First-principles data

Formula & Space group & Method & Result \\
\hline
Ti$_3$CS & Cmcm & PBEsol & density of states within about 0.4 eV of the Fermi level 0.465 states/eV per atom \\
Mo$_2$W$_4$Nb$_5$Ta & I4mm & r2SCAN & volume 16.8 Å³ per atom \\